Relaxed structures from a DFT study of V on Ag's site at the 1/2⟨110⟩ edge dislocation in Ag (Fm-3m)

They can include metastable forms and reference structures, such as a clean host or a free molecule. Learned potentials proposed many of the starting structures, and made any amorphous part.

The defect in the dipole's cell (Ag743V, net moment 2.9 μB), relaxed in PBEsol with the first 500 atoms held:
744
Lattice="44.7243 0 0 0.0742 28.0606 2.4825 0 0 9.93" pbc="T T T"
Ag 2.851 1.278 0.74
Ag 17.828 1.309 0.727
Ag 5.831 1.37 0.713
Ag 8.823 1.406 0.7
Ag 11.834 1.407 0.698
Ag 14.84 1.382 0.706
Ag 26.768 0.944 0.816
Ag 29.738 0.881 0.825
Ag 32.713 0.858 0.827
Ag 35.686 0.871 0.828
Ag 38.652 0.923 0.821
Ag 41.619 1.02 0.801
Ag 23.794 1.052 0.793
Ag 44.594 1.149 0.772
Ag 20.813 1.187 0.76
Ag 2.205 8.219 0.763
Ag 18.615 8.267 0.823
Ag 4.942 8.344 0.886
Ag 15.89 8.344 0.969
Ag 7.666 8.354 1.034
Ag 10.408 8.318 1.119
Ag 13.159 8.323 1.093
Ag 7.291 3.689 1.427
Ag 10.323 3.689 1.405
Ag 13.361 3.683 1.412
Ag 16.388 3.652 1.448
Ag 22.384 3.413 1.539
Ag 1.283 3.509 1.516
Ag 19.396 3.549 1.497
Ag 4.277 3.631 1.471
Ag 36.99 10.206 1.524
Ag 39.812 10.262 1.542
Ag 28.304 3.215 1.581
Ag 31.247 3.175 1.585
Ag 34.188 3.17 1.587
Ag 37.128 3.201 1.586
Ag 25.353 3.294 1.567
Ag 40.073 3.27 1.574
Ag 43.03 3.377 1.551
Ag 42.62 10.367 1.566
Ag 0.684 10.513 1.605
Ag 39.712 17.345 1.584
Ag 3.462 10.659 1.667
Ag 6.243 10.733 1.748
Ag 17.342 10.686 1.708
Ag 42.49 17.479 1.653
Ag 0.55 17.631 1.697
Ag 3.353 17.748 1.724
Ag 6.171 17.817 1.743
Ag 14.646 17.824 1.748
Ag 9.02 10.729 1.817
Ag 11.79 10.718 1.832
Ag 14.562 10.723 1.789
Ag 8.997 17.844 1.758
Ag 11.822 17.844 1.761
Ag 8.808 5.973 2.09
Ag 11.844 5.965 2.076
Ag 14.892 5.957 2.115
Ag 17.975 5.896 2.209
Ag 5.738 5.956 2.161
Ag 41.464 5.625 2.344
Ag 23.972 5.651 2.331
Ag 44.409 5.737 2.311
Ag 21.005 5.773 2.288
Ag 2.676 5.865 2.253
Ag 29.819 5.511 2.363
Ag 32.726 5.492 2.366
Ag 35.631 5.503 2.367
Ag 38.542 5.545 2.361
Ag 26.904 5.562 2.354
Ag 38.371 12.588 2.378
Ag 41.173 12.672 2.41
Ag 43.964 12.809 2.443
Ag 7.437 27.154 2.445
Ag 10.408 27.176 2.444
Ag 13.383 27.163 2.445
Ag 2.026 12.96 2.481
Ag 4.818 13.067 2.527
Ag 40.976 19.775 2.482
Ag 40.269 26.726 2.541
Ag 43.249 26.849 2.509
Ag 1.503 26.981 2.479
Ag 19.326 27.015 2.471
Ag 4.472 27.089 2.455
Ag 16.354 27.112 2.452
Ag 7.614 13.105 2.576
Ag 10.404 13.104 2.605
Ag 13.193 13.098 2.594
Ag 15.985 13.076 2.55
Ag 43.745 19.926 2.555
Ag 1.839 20.052 2.575
Ag 4.688 20.14 2.578
Ag 7.549 20.188 2.581
Ag 10.413 20.203 2.584
Ag 13.275 20.193 2.583
Ag 34.289 26.625 2.573
Ag 37.287 26.649 2.564
Ag 1.36 1.215 3.238
Ag 4.34 1.331 3.207
Ag 19.32 1.252 3.226
Ag 7.325 1.394 3.187
Ag 10.328 1.41 3.181
Ag 13.339 1.399 3.183
Ag 16.335 1.353 3.197
Ag 34.17 7.833 3.171
Ag 37.033 7.854 3.174
Ag 39.893 7.911 3.177
Ag 42.737 8.008 3.181
Ag 0.821 8.142 3.21
Ag 39.749 14.986 3.238
Ag 28.253 0.907 3.305
Ag 31.225 0.865 3.309
Ag 34.2 0.86 3.31
Ag 37.169 0.891 3.308
Ag 25.282 0.993 3.289
Ag 40.134 0.966 3.295
Ag 22.304 1.118 3.26
Ag 43.105 1.082 3.269
Ag 19.987 8.192 3.252
Ag 3.578 8.291 3.299
Ag 42.539 15.107 3.282
Ag 0.601 15.26 3.319
Ag 17.251 8.322 3.375
Ag 6.304 8.363 3.445
Ag 3.395 15.386 3.351
Ag 6.198 15.457 3.383
Ag 9.004 15.478 3.409
Ag 11.808 15.476 3.415
Ag 14.612 15.46 3.395
Ag 0.195 22.325 3.434
Ag 3.134 22.431 3.405
Ag 6.052 22.502 3.391
Ag 8.961 22.537 3.387
Ag 11.866 22.54 3.388
Ag 14.774 22.515 3.392
Ag 14.527 8.338 3.522
Ag 41.941 22.197 3.485
Ag 9.034 8.334 3.572
Ag 11.785 8.315 3.603
Ag 38.895 22.092 3.571
Ag 5.781 3.67 3.93
Ag 8.806 3.692 3.894
Ag 11.843 3.686 3.887
Ag 14.876 3.675 3.91
Ag 23.871 3.349 4.037
Ag 41.549 3.32 4.047
Ag 44.516 3.442 4.017
Ag 20.892 3.481 4.002
Ag 2.778 3.575 3.977
Ag 17.894 3.609 3.955
Ag 38.402 10.228 4.015
Ag 41.218 10.309 4.035
Ag 26.83 3.249 4.058
Ag 29.776 3.19 4.066
Ag 32.718 3.168 4.068
Ag 35.658 3.181 4.069
Ag 38.599 3.23 4.064
Ag 44.016 10.436 4.065
Ag 2.073 10.59 4.115
Ag 41.101 17.405 4.104
Ag 4.852 10.708 4.189
Ag 15.952 10.715 4.233
Ag 43.88 17.557 4.16
Ag 1.949 17.695 4.195
Ag 4.76 17.789 4.216
Ag 7.584 17.835 4.234
Ag 10.41 17.846 4.244
Ag 13.234 17.837 4.239
Ag 43.327 24.556 4.23
Ag 1.575 24.684 4.197
Ag 4.529 24.784 4.176
Ag 7.472 24.844 4.168
Ag 16.298 24.805 4.175
Ag 10.412 24.866 4.168
Ag 13.353 24.854 4.169
Ag 7.633 10.738 4.27
Ag 10.406 10.721 4.314
Ag 13.175 10.72 4.3
Ag 37.328 24.352 4.319
Ag 40.337 24.427 4.273
Ag 16.433 5.937 4.64
Ag 7.278 5.972 4.6
Ag 10.327 5.968 4.559
Ag 13.363 5.963 4.571
Ag 19.499 5.839 4.736
Ag 4.199 5.92 4.693
Ag 28.363 5.532 4.842
Ag 31.273 5.498 4.847
Ag 34.178 5.494 4.849
Ag 37.086 5.52 4.848
Ag 25.441 5.602 4.827
Ag 40.001 5.581 4.837
Ag 22.495 5.708 4.795
Ag 42.932 5.678 4.812
Ag 1.173 5.801 4.769
Ag 39.773 12.623 4.877
Ag 42.57 12.736 4.909
Ag 0.633 12.886 4.944
Ag 39.609 19.711 4.902
Ag 2.988 27.04 4.948
Ag 5.954 27.127 4.931
Ag 14.869 27.143 4.93
Ag 17.839 27.069 4.942
Ag 8.922 27.17 4.926
Ag 11.896 27.174 4.927
Ag 3.421 13.022 4.986
Ag 6.216 13.094 5.035
Ag 42.354 19.851 5.01
Ag 38.779 26.68 5.037
Ag 41.759 26.784 5.008
Ag 44.739 26.916 4.976
Ag 20.815 26.952 4.968
Ag 9.01 13.107 5.078
Ag 11.798 13.101 5.087
Ag 14.588 13.092 5.058
Ag 0.425 19.994 5.052
Ag 3.261 20.101 5.06
Ag 6.118 20.168 5.062
Ag 8.981 20.199 5.065
Ag 11.844 20.201 5.067
Ag 14.705 20.178 5.064
Ag 35.791 26.632 5.053
Ag 44.594 1.149 5.736
Ag 20.813 1.187 5.725
Ag 2.851 1.278 5.705
Ag 17.828 1.309 5.692
Ag 5.831 1.37 5.678
Ag 8.823 1.406 5.665
Ag 11.834 1.407 5.663
Ag 14.84 1.382 5.671
Ag 35.602 7.84 5.655
Ag 38.464 7.878 5.658
Ag 41.318 7.954 5.66
Ag 44.147 8.07 5.673
Ag 2.206 8.219 5.728
Ag 41.145 15.039 5.744
Ag 26.768 0.944 5.781
Ag 29.738 0.881 5.79
Ag 32.713 0.858 5.792
Ag 35.686 0.87 5.793
Ag 38.651 0.923 5.786
Ag 41.619 1.02 5.766
Ag 23.794 1.052 5.758
Ag 18.615 8.267 5.788
Ag 43.932 15.184 5.784
Ag 1.997 15.329 5.818
Ag 4.796 15.429 5.849
Ag 4.942 8.344 5.851
Ag 15.89 8.344 5.934
Ag 7.601 15.472 5.88
Ag 10.407 15.479 5.898
Ag 13.21 15.471 5.89
Ag 43.437 22.262 5.939
Ag 1.668 22.382 5.9
Ag 4.594 22.471 5.879
Ag 7.507 22.523 5.871
Ag 10.414 22.542 5.87
Ag 13.32 22.531 5.872
Ag 16.231 22.489 5.879
Ag 7.666 8.354 5.999
Ag 40.428 22.137 6.005
Ag 10.408 8.318 6.084
Ag 13.159 8.323 6.058
Ag 4.277 3.631 6.436
Ag 7.291 3.689 6.392
Ag 10.324 3.689 6.37
Ag 13.361 3.683 6.378
Ag 16.388 3.652 6.413
Ag 28.304 3.215 6.546
Ag 25.353 3.294 6.532
Ag 40.073 3.27 6.54
Ag 22.384 3.413 6.504
Ag 43.03 3.377 6.516
Ag 1.283 3.509 6.481
Ag 19.396 3.549 6.462
Ag 36.99 10.206 6.489
Ag 39.812 10.262 6.507
Ag 42.62 10.367 6.531
Ag 39.712 17.345 6.549
Ag 31.247 3.175 6.55
Ag 34.188 3.17 6.552
Ag 37.128 3.201 6.55
Ag 0.684 10.512 6.57
Ag 3.462 10.659 6.632
Ag 42.49 17.479 6.618
Ag 8.942 24.859 6.65
Ag 6.243 10.733 6.713
Ag 17.343 10.687 6.673
Ag 0.55 17.631 6.662
Ag 3.353 17.748 6.689
Ag 6.171 17.817 6.708
Ag 8.997 17.844 6.723
Ag 11.822 17.844 6.725
Ag 14.646 17.824 6.713
Ag 41.834 24.489 6.733
Ag 0.092 24.622 6.695
Ag 3.054 24.738 6.667
Ag 6.001 24.819 6.653
Ag 14.825 24.834 6.654
Ag 17.773 24.765 6.664
Ag 11.883 24.864 6.651
Ag 9.02 10.73 6.781
Ag 11.79 10.718 6.797
Ag 14.563 10.723 6.754
Ag 38.835 24.379 6.779
Ag 11.843 5.965 7.041
Ag 5.738 5.956 7.126
Ag 8.807 5.973 7.055
Ag 14.893 5.957 7.08
Ag 2.676 5.865 7.218
Ag 17.974 5.896 7.174
Ag 29.819 5.511 7.328
Ag 32.726 5.492 7.331
Ag 35.631 5.503 7.332
Ag 38.542 5.546 7.326
Ag 26.904 5.562 7.319
Ag 41.464 5.625 7.309
Ag 23.972 5.651 7.296
Ag 44.409 5.737 7.276
Ag 21.005 5.773 7.252
Ag 38.371 12.589 7.343
Ag 41.173 12.673 7.375
Ag 43.964 12.809 7.408
Ag 2.026 12.96 7.446
Ag 40.976 19.775 7.447
Ag 1.503 26.981 7.444
Ag 19.326 27.015 7.436
Ag 4.472 27.089 7.42
Ag 16.354 27.112 7.416
Ag 7.437 27.154 7.41
Ag 10.408 27.176 7.409
Ag 13.383 27.163 7.411
Ag 4.818 13.067 7.492
Ag 7.614 13.105 7.541
Ag 15.985 13.076 7.515
Ag 43.745 19.926 7.52
Ag 1.839 20.052 7.54
Ag 4.688 20.14 7.543
Ag 7.549 20.188 7.546
Ag 10.413 20.203 7.549
Ag 13.275 20.193 7.548
Ag 34.289 26.625 7.538
Ag 37.287 26.649 7.529
Ag 40.269 26.726 7.506
Ag 43.249 26.849 7.474
Ag 10.404 13.104 7.57
Ag 13.192 13.098 7.559
Ag 10.327 1.41 8.146
Ag 13.339 1.398 8.148
Ag 34.17 7.833 8.136
Ag 37.033 7.854 8.139
Ag 39.893 7.911 8.141
Ag 42.737 8.008 8.146
Ag 22.304 1.118 8.225
Ag 43.105 1.082 8.234
Ag 1.36 1.215 8.203
Ag 4.34 1.331 8.172
Ag 19.32 1.252 8.191
Ag 7.325 1.394 8.152
Ag 16.335 1.353 8.162
Ag 0.821 8.142 8.175
Ag 19.987 8.192 8.217
Ag 39.749 14.986 8.203
Ag 42.539 15.107 8.247
Ag 28.253 0.907 8.27
Ag 31.225 0.865 8.274
Ag 34.2 0.86 8.275
Ag 37.169 0.891 8.273
Ag 25.282 0.993 8.254
Ag 40.134 0.966 8.26
Ag 3.578 8.291 8.264
Ag 17.251 8.322 8.34
Ag 0.601 15.26 8.284
Ag 3.395 15.386 8.316
Ag 6.198 15.457 8.348
Ag 6.304 8.363 8.41
Ag 9.004 15.478 8.374
Ag 11.808 15.476 8.38
Ag 14.612 15.46 8.36
Ag 41.941 22.198 8.45
Ag 0.196 22.325 8.399
Ag 3.134 22.43 8.37
Ag 6.052 22.502 8.356
Ag 8.961 22.537 8.352
Ag 11.866 22.54 8.353
Ag 14.774 22.515 8.357
Ag 9.034 8.333 8.537
Ag 14.527 8.338 8.487
Ag 38.895 22.092 8.536
Ag 11.785 8.315 8.568
Ag 2.778 3.575 8.942
Ag 17.894 3.609 8.92
Ag 5.782 3.67 8.895
Ag 8.805 3.692 8.86
Ag 11.843 3.686 8.852
Ag 14.877 3.675 8.874
Ag 26.83 3.249 9.023
Ag 29.776 3.19 9.031
Ag 32.718 3.168 9.033
Ag 35.658 3.181 9.034
Ag 38.599 3.23 9.029
Ag 23.871 3.349 9.002
Ag 41.55 3.319 9.012
Ag 44.516 3.442 8.982
Ag 20.893 3.481 8.967
Ag 38.402 10.228 8.98
Ag 41.218 10.309 9
Ag 44.016 10.436 9.03
Ag 2.073 10.59 9.08
Ag 41.101 17.405 9.068
Ag 43.88 17.557 9.124
Ag 4.529 24.783 9.141
Ag 7.472 24.844 9.133
Ag 16.298 24.805 9.14
Ag 10.413 24.866 9.133
Ag 13.353 24.854 9.134
Ag 4.852 10.708 9.154
Ag 7.633 10.737 9.235
Ag 15.952 10.715 9.198
Ag 1.949 17.695 9.159
Ag 4.761 17.789 9.18
Ag 7.584 17.835 9.198
Ag 10.41 17.847 9.208
Ag 13.234 17.837 9.203
Ag 40.337 24.427 9.238
Ag 43.327 24.556 9.195
Ag 1.575 24.684 9.162
Ag 10.405 10.721 9.279
Ag 13.175 10.721 9.265
Ag 37.328 24.352 9.284
Ag 10.328 5.968 9.524
Ag 13.363 5.963 9.535
Ag 16.434 5.937 9.606
Ag 7.278 5.973 9.566
Ag 1.173 5.801 9.734
Ag 19.5 5.839 9.701
Ag 4.199 5.92 9.658
Ag 28.363 5.532 9.807
Ag 31.273 5.498 9.812
Ag 34.178 5.494 9.814
Ag 37.086 5.52 9.813
Ag 25.441 5.602 9.792
Ag 40.001 5.581 9.802
Ag 22.495 5.708 9.76
Ag 42.932 5.678 9.777
Ag 39.773 12.623 9.842
Ag 42.57 12.736 9.874
Ag 0.633 12.886 9.909
Ag 39.609 19.711 9.866
Ag 44.739 26.916 9.94
Ag 2.988 27.04 9.912
Ag 20.815 26.952 9.932
Ag 5.954 27.127 9.895
Ag 14.869 27.143 9.894
Ag 17.839 27.069 9.906
Ag 8.921 27.17 9.89
Ag 11.896 27.174 9.892
Ag 3.421 13.022 9.951
Ag 6.216 13.094 10
Ag 9.01 13.106 10.043
Ag 14.588 13.092 10.023
Ag 42.354 19.851 9.974
Ag 0.425 19.994 10.016
Ag 3.261 20.101 10.024
Ag 6.118 20.168 10.026
Ag 8.981 20.199 10.029
Ag 11.844 20.201 10.031
Ag 14.705 20.178 10.028
Ag 35.791 26.632 10.017
Ag 38.779 26.68 10.001
Ag 41.759 26.784 9.972
Ag 11.798 13.101 10.052
Ag 35.602 7.84 10.62
Ag 38.464 7.878 10.623
Ag 41.318 7.954 10.625
Ag 44.147 8.07 10.638
Ag 41.145 15.039 10.708
Ag 43.932 15.184 10.748
Ag 1.997 15.329 10.782
Ag 4.796 15.429 10.813
Ag 7.601 15.472 10.844
Ag 4.595 22.471 10.843
Ag 7.507 22.523 10.835
Ag 10.414 22.542 10.834
Ag 13.32 22.531 10.836
Ag 16.231 22.489 10.843
Ag 10.406 15.479 10.862
Ag 13.21 15.471 10.854
Ag 43.437 22.262 10.903
Ag 1.668 22.382 10.864
Ag 40.428 22.137 10.969
Ag 3.054 24.739 11.631
Ag 6.002 24.819 11.617
Ag 14.825 24.834 11.618
Ag 17.773 24.765 11.628
Ag 8.943 24.859 11.614
Ag 11.883 24.864 11.615
Ag 38.835 24.379 11.743
Ag 41.834 24.489 11.697
Ag 0.092 24.622 11.659
Ag 21.37 8.113 0.733
Ag 28.516 10.224 1.527
Ag 31.339 10.193 1.512
Ag 34.164 10.189 1.512
Ag 25.703 10.292 1.551
Ag 22.903 10.406 1.585
Ag 20.122 10.563 1.635
Ag 25.841 17.374 1.572
Ag 23.059 17.515 1.646
Ag 20.272 17.664 1.698
Ag 17.466 17.768 1.725
Ag 30.027 19.699 2.21
Ag 32.775 19.719 2.151
Ag 35.521 19.692 2.204
Ag 32.76 12.557 2.338
Ag 35.565 12.558 2.349
Ag 38.247 19.675 2.344
Ag 27.154 12.613 2.385
Ag 29.957 12.57 2.351
Ag 24.357 12.708 2.42
Ag 27.302 19.698 2.351
Ag 21.569 12.855 2.458
Ag 18.779 12.996 2.5
Ag 24.574 19.805 2.486
Ag 25.291 26.754 2.535
Ag 22.305 26.885 2.502
Ag 21.803 19.959 2.551
Ag 18.984 20.079 2.572
Ag 16.135 20.155 2.578
Ag 31.277 26.63 2.573
Ag 28.275 26.666 2.561
Ag 31.307 7.837 3.17
Ag 25.595 7.934 3.178
Ag 28.447 7.868 3.172
Ag 22.768 8.043 3.196
Ag 31.373 14.935 3.153
Ag 34.161 14.928 3.152
Ag 36.954 14.932 3.188
Ag 25.789 15.017 3.238
Ag 28.581 14.953 3.186
Ag 23 15.147 3.286
Ag 20.211 15.297 3.324
Ag 17.415 15.407 3.36
Ag 20.631 22.357 3.431
Ag 17.692 22.454 3.403
Ag 23.609 22.23 3.479
Ag 26.655 22.112 3.571
Ag 29.731 22.069 3.655
Ag 32.777 22.068 3.68
Ag 35.818 22.06 3.654
Ag 32.769 17.315 3.921
Ag 35.542 17.3 3.949
Ag 27.108 10.248 4.022
Ag 29.927 10.204 4.001
Ag 32.751 10.19 3.992
Ag 35.578 10.193 3.999
Ag 24.301 10.342 4.049
Ag 27.223 17.332 4.027
Ag 30.002 17.31 3.953
Ag 38.321 17.309 4.024
Ag 21.511 10.484 4.09
Ag 24.443 17.438 4.103
Ag 18.733 10.634 4.151
Ag 21.668 17.593 4.159
Ag 18.871 17.723 4.194
Ag 16.057 17.801 4.22
Ag 22.226 24.589 4.224
Ag 19.252 24.715 4.192
Ag 31.258 24.346 4.346
Ag 34.299 24.343 4.347
Ag 28.229 24.37 4.316
Ag 25.218 24.457 4.268
Ag 31.397 19.713 4.648
Ag 34.15 19.711 4.646
Ag 28.555 12.587 4.848
Ag 31.359 12.561 4.825
Ag 34.163 12.555 4.822
Ag 36.968 12.568 4.845
Ag 28.662 19.685 4.759
Ag 36.886 19.673 4.751
Ag 25.754 12.653 4.884
Ag 22.962 12.777 4.922
Ag 25.942 19.735 4.91
Ag 20.175 12.93 4.96
Ag 17.383 13.045 5.007
Ag 23.196 19.885 5.008
Ag 20.399 20.025 5.048
Ag 26.782 26.702 5.034
Ag 23.798 26.817 5.001
Ag 17.561 20.122 5.058
Ag 29.773 26.642 5.051
Ag 32.782 26.624 5.056
Ag 29.977 14.94 5.649
Ag 32.767 14.931 5.63
Ag 35.556 14.927 5.649
Ag 29.876 7.849 5.654
Ag 32.739 7.831 5.652
Ag 27.019 7.895 5.659
Ag 24.178 7.983 5.667
Ag 21.37 8.113 5.698
Ag 27.185 14.973 5.696
Ag 38.352 14.95 5.695
Ag 24.394 15.074 5.747
Ag 21.606 15.224 5.788
Ag 18.815 15.359 5.825
Ag 16.014 15.44 5.86
Ag 22.114 22.295 5.934
Ag 19.158 22.41 5.897
Ag 25.122 22.168 6.002
Ag 28.193 22.082 6.1
Ag 37.353 22.066 6.101
Ag 31.256 22.067 6.156
Ag 34.294 22.064 6.157
Ag 31.385 17.314 6.417
Ag 34.154 17.309 6.408
Ag 28.516 10.225 6.492
Ag 31.34 10.191 6.477
Ag 34.164 10.189 6.476
Ag 25.703 10.292 6.517
Ag 22.902 10.405 6.55
Ag 28.606 17.31 6.482
Ag 36.93 17.296 6.466
Ag 20.122 10.563 6.6
Ag 25.837 17.37 6.564
Ag 23.057 17.515 6.621
Ag 20.271 17.664 6.66
Ag 17.466 17.768 6.691
Ag 23.719 24.522 6.728
Ag 20.737 24.655 6.688
Ag 32.778 24.345 6.833
Ag 35.816 24.342 6.819
Ag 26.721 24.399 6.777
Ag 29.741 24.351 6.818
Ag 32.773 19.718 7.114
Ag 30.027 19.703 7.174
Ag 35.521 19.691 7.17
Ag 29.957 12.569 7.316
Ag 32.76 12.557 7.303
Ag 35.564 12.559 7.314
Ag 27.302 19.68 7.327
Ag 38.247 19.675 7.309
Ag 27.154 12.617 7.35
Ag 24.357 12.708 7.385
Ag 21.569 12.854 7.423
Ag 24.573 19.808 7.449
Ag 18.78 12.997 7.465
Ag 21.804 19.96 7.518
Ag 18.983 20.079 7.537
Ag 16.134 20.155 7.544
Ag 31.276 26.629 7.538
Ag 28.276 26.664 7.527
Ag 25.291 26.753 7.501
Ag 22.306 26.884 7.467
Ag 31.307 7.837 8.136
Ag 25.596 7.935 8.144
Ag 28.447 7.869 8.138
Ag 31.37 14.936 8.117
Ag 34.159 14.929 8.118
Ag 22.769 8.043 8.161
Ag 36.952 14.932 8.153
Ag 25.794 15.032 8.207
Ag 28.577 14.965 8.157
Ag 23.002 15.146 8.25
Ag 20.214 15.298 8.29
Ag 17.416 15.407 8.325
Ag 23.608 22.231 8.446
Ag 20.629 22.358 8.394
Ag 17.692 22.455 8.369
Ag 26.655 22.107 8.534
Ag 29.734 22.071 8.621
Ag 32.773 22.066 8.644
Ag 35.817 22.06 8.619
Ag 29.989 17.311 8.918
Ag 32.776 17.315 8.886
Ag 35.545 17.3 8.914
Ag 29.927 10.207 8.966
Ag 32.752 10.188 8.958
Ag 35.578 10.193 8.964
Ag 24.301 10.345 9.014
Ag 27.108 10.253 8.987
V 27.224 17.336 8.991
Ag 38.323 17.309 8.99
Ag 21.511 10.482 9.055
Ag 18.733 10.634 9.116
Ag 24.457 17.435 9.066
Ag 21.661 17.594 9.124
Ag 18.867 17.723 9.16
Ag 16.055 17.801 9.185
Ag 25.22 24.451 9.234
Ag 22.224 24.591 9.189
Ag 19.252 24.715 9.157
Ag 31.261 24.349 9.313
Ag 34.297 24.342 9.311
Ag 28.228 24.366 9.282
Ag 31.397 19.713 9.613
Ag 34.148 19.709 9.61
Ag 28.662 19.672 9.724
Ag 36.885 19.673 9.716
Ag 28.555 12.59 9.814
Ag 31.359 12.561 9.788
Ag 34.163 12.554 9.789
Ag 36.969 12.567 9.809
Ag 25.756 12.659 9.849
Ag 22.961 12.777 9.886
Ag 20.174 12.93 9.926
Ag 25.945 19.722 9.868
Ag 17.383 13.045 9.971
Ag 23.199 19.884 9.974
Ag 20.401 20.025 10.012
Ag 17.563 20.123 10.024
Ag 29.772 26.641 10.016
Ag 32.784 26.625 10.021
Ag 26.782 26.701 9.999
Ag 23.8 26.815 9.965
Ag 29.876 7.85 10.618
Ag 32.739 7.832 10.617
Ag 27.019 7.897 10.623
Ag 24.178 7.984 10.631
Ag 29.979 14.938 10.615
Ag 32.767 14.932 10.595
Ag 35.557 14.927 10.614
Ag 38.352 14.95 10.66
Ag 27.186 14.99 10.652
Ag 24.393 15.073 10.712
Ag 21.607 15.224 10.753
Ag 16.014 15.439 10.826
Ag 18.814 15.359 10.789
Ag 22.114 22.295 10.898
Ag 19.159 22.41 10.861
Ag 25.121 22.165 10.968
Ag 28.2 22.083 11.065
Ag 31.255 22.067 11.122
Ag 34.293 22.064 11.12
Ag 37.353 22.066 11.066
Ag 28.609 17.317 11.419
Ag 31.386 17.316 11.372
Ag 34.155 17.309 11.376
Ag 36.93 17.296 11.43
Ag 26.721 24.398 11.743
Ag 23.718 24.524 11.692
Ag 20.737 24.655 11.653
Ag 32.778 24.344 11.798
Ag 35.815 24.342 11.783
Ag 29.742 24.353 11.784
